Computed values

At the HSE06 with spin–orbit coupling level, the Mg0.8125Zn0.1875S/Zn0.375Mg0.625S0.875Se0.125 heterojunction, strained to GaAs (001) shows a barrier height for electrons going from the first layer to the second layer of -0.120 eV, a barrier height for holes going from the first layer to the second layer of -0.401 eV, a computed E_g(first layer) of 4.159 eV and a computed E_g(second layer) of 3.639 eV.

At the HSE06 with spin–orbit coupling level, the Ga0.875In0.125N/Ga0.4375Al0.5625N heterojunction, strained to GaN (0001) shows a barrier height for electrons going from the first layer to the second layer of 1.013 eV, a computed E_g(first layer) of 2.746 eV and a computed E_g(second layer) of 4.217 eV.

According to HSE06 with spin–orbit coupling, the GaAs/Al0.125Ga0.875As0.875Sb0.125 heterojunction, strained to GaAs (001) has a barrier height for electrons going from the first layer to the second layer of 0.097 eV, a barrier height for holes going from the first layer to the second layer of -0.149 eV, a computed E_g(first layer) of 1.304 eV and a computed E_g(second layer) of 1.252 eV.

According to a dielectric-dependent hybrid with spin–orbit coupling, the KTaO3/LaLu0.25Al0.75O3 heterojunction, strained to SrTiO3 (001) (remark: this method failed a lab check: barrier for electrons) has a barrier height for electrons going from the first layer to the second layer of 2.632 eV.

At the HSE06 with spin–orbit coupling level, the In0.1875Al0.3125Ga0.5P/GaP heterojunction, strained to GaP (001) shows a barrier height for electrons going from the first layer to the second layer of 0.231 eV, a barrier height for holes going from the first layer to the second layer of -0.094 eV, a computed E_g(first layer) of 2.081 eV and a computed E_g(second layer) of 2.218 eV.

According to HSE06 with spin–orbit coupling, the In0.625Al0.375As0.875P0.125/Ga0.375In0.625As heterojunction, strained to InP (001) has a barrier height for electrons going from the first layer to the second layer of -0.466 eV, a barrier height for holes going from the first layer to the second layer of -0.257 eV, a computed E_g(first layer) of 1.259 eV and a computed E_g(second layer) of 0.536 eV.

According to HSE06 with spin–orbit coupling, Al0.8125Ga0.1875As0.9375P0.0625/GaAs on GaAs(001) has a barrier height for electrons going from the first layer to the second layer of -0.174 eV, a barrier height for holes going from the first layer to the second layer of -0.506 eV, a computed E_g(first layer) of 1.984 eV and a computed E_g(second layer) of 1.304 eV.

According to a dielectric-dependent hybrid with spin–orbit coupling, the KNbO3/Ag0.5K0.5TaO3 heterojunction, strained to KNbO3 (001) (remark: this method failed a lab check: barrier for electrons) has a barrier height for electrons going from the first layer to the second layer of 0.750 eV.

At the HSE06 with spin–orbit coupling level, the GaP0.25As0.75/GaP0.125As0.875 heterojunction, strained to GaAs (001) shows a barrier height for electrons going from the first layer to the second layer of -0.068 eV, a barrier height for holes going from the first layer to the second layer of -0.037 eV, a computed E_g(first layer) of 1.506 eV and a computed E_g(second layer) of 1.401 eV.

At the HSE06 with spin–orbit coupling level, the AlSb0.875As0.125/GaSb heterojunction, strained to InAs (001) shows a barrier height for electrons going from the first layer to the second layer of -0.364 eV, a barrier height for holes going from the first layer to the second layer of -0.522 eV, a computed E_g(first layer) of 1.497 eV and a computed E_g(second layer) of 0.610 eV.

At the HSE06 with spin–orbit coupling level, GaSb/In0.25Al0.75As0.6875Sb0.3125 on GaSb(110) shows a barrier height for electrons going from the first layer to the second layer of -0.156 eV, a barrier height for holes going from the first layer to the second layer of 0.573 eV, a computed E_g(first layer) of 0.593 eV and a computed E_g(second layer) of 1.011 eV.

At the a dielectric-dependent hybrid with spin–orbit coupling level, KTa0.5Nb0.5O3/BaTiO3 on BaTiO3(001) (remark: this method failed a lab check: barrier for electrons) shows a barrier height for electrons going from the first layer to the second layer of 0.133 eV.

According to HSE06 with spin–orbit coupling, Al0.5625Ga0.4375Sb/AlSb on GaSb(001) has a barrier height for electrons going from the first layer to the second layer of 0.023 eV, a barrier height for holes going from the first layer to the second layer of 0.201 eV, a computed E_g(first layer) of 1.232 eV and a computed E_g(second layer) of 1.456 eV.

According to HSE06 with spin–orbit coupling, Al0.625Ga0.375N/AlN on AlN(10−10) has a barrier height for electrons going from the first layer to the second layer of 0.550 eV, a computed E_g(first layer) of 4.707 eV and a computed E_g(second layer) of 5.635 eV.

According to HSE06 with spin–orbit coupling, the Hg0.375Cd0.625Se0.5625Te0.4375/Zn0.4375Cd0.0625Mg0.5Te heterojunction, strained to CdTe (001) has a barrier height for electrons going from the first layer to the second layer of 1.456 eV, a barrier height for holes going from the first layer to the second layer of 0.243 eV, a computed E_g(first layer) of 0.416 eV and a computed E_g(second layer) of 2.115 eV.

At the HSE06 with spin–orbit coupling level, InAs/InAs0.6875P0.3125 on InAs0.6875P0.3125(001) shows a barrier height for electrons going from the first layer to the second layer of 0.141 eV, a barrier height for holes going from the first layer to the second layer of 0.153 eV, a computed E_g(first layer) of 0.310 eV and a computed E_g(second layer) of 0.605 eV.